Compound; Case; Functional; Remark; Thermodynamic threshold energy at 0 K [eV]
gas-phase dissociative electron attachment e⁻ + InF3(SMe2) → InF2(SMe2)⁻ + F; -; B2GP-PLYP-D3(BJ)//ωB97X-D3(BJ); not checked against measurements; 2.05
gas-phase dissociative electron attachment e⁻ + Se(OEt)2 → Se(OEt)⁻ + OEt; -; r2SCAN-D4//ωB97X-D3(BJ); "not checked against measurements; a structure keeps a stray imaginary mode"; 0.46
gas-phase dissociative electron attachment e⁻ + CuEt → Cu + C2H5⁻; -; B2GP-PLYP-D3(BJ)//ωB97X-D3(BJ); not checked against measurements; 2.53
gas-phase dissociative ionization e⁻ + Zr(MeCp)Me(OMe) → Zr(MeCp)(OMe) + CH3⁺ + 2 e⁻; -; B2GP-PLYP-D3(BJ)//ωB97X-D3(BJ); not checked against measurements; 12.76
dissociative ionization of gaseous MoH2F4 by electron impact to give rearranged MoHF4⁺, neutral H and 2 outgoing electrons; -; PBE0-D3(BJ)//ωB97X-D3(BJ); "not checked against measurements; lacks the spin-orbit correction"; 10.79
gas-phase dissociative ionization e⁻ + Mo(NtBu)Cl → Mo(NtBu)⁺ + Cl + 2 e⁻; -; B2GP-PLYP-D3(BJ)//ωB97X-D3(BJ); "not checked against measurements; spin-contaminated"; 11.06
gas-phase ion-pair formation e⁻ + APTES → CH3CH2OSi(CH2CH2CH2)(OCH2CH3)2⁺ (rearranged) + NH2⁻ + e⁻; parent molecule: (3-aminopropyl)triethoxysilane; B2GP-PLYP-D3(BJ)//ωB97X-D3(BJ); not checked against measurements; 8.41
gas-phase ion-pair formation e⁻ + CuCl(vtms) → CuCl⁻ + SiMe3(vinyl)⁺ + e⁻; vtms: vinyltrimethylsilane; B2GP-PLYP-D3(BJ)//ωB97X-D3(BJ); not checked against measurements; 9.78
gas-phase dissociative electron attachment e⁻ + HfF4(NMe3) → HfF4⁻ + NMe3; -; r2SCAN-D4//ωB97X-D3(BJ); not checked against measurements; 0.76
gas-phase DI process e⁻ + W(C6H6)(CO)2 → 2e⁻ + W(C6H6)(CO)⁺ + CO; -; r2SCAN-D4//ωB97X-D3(BJ); not checked against measurements; 9.32
the gas-phase dissociative electron attachment e⁻ + IMe → C5H7N2⁻ (SMILES [CH2]n1[c-][n+](C)cc1) + H; parent molecule: 1,3-dimethylimidazol-2-ylidene; B2GP-PLYP-D3(BJ)//ωB97X-D3(BJ); not checked against measurements; 3.71
the gas-phase dissociative ionization e⁻ + NiCl2(NH3) → NiCl(NH3) + Cl⁺ + 2 e⁻; -; CCSD(T)//ωB97X-D3(BJ); not checked against measurements; 16.11
gas-phase dissociative ionization e⁻ + Hf(CH2Ph)Cl3 → Hf(CH2Ph)Cl2 + Cl⁺ + 2 e⁻; -; r2SCAN-D4//ωB97X-D3(BJ); not checked against measurements; 18.06
dissociative attachment process e + MoCl2(NH2) → Cl + MoCl(NH2)⁻ in the gas phase; -; ωB97M-V//ωB97X-D3(BJ); "not checked against measurements; a ground state's spin is unsure"; 3.08
dissociative attachment process e + HfOI → O⁻ + HfI in the gas phase; -; r2SCAN-D4//ωB97X-D3(BJ); not checked against measurements; 6.53
gas-phase dissociative electron attachment e⁻ + EtCOOH → CH3CH2CO2 + H⁻; parent molecule: propionic acid; r2SCAN-D4//ωB97X-D3(BJ); not checked against measurements; 3.59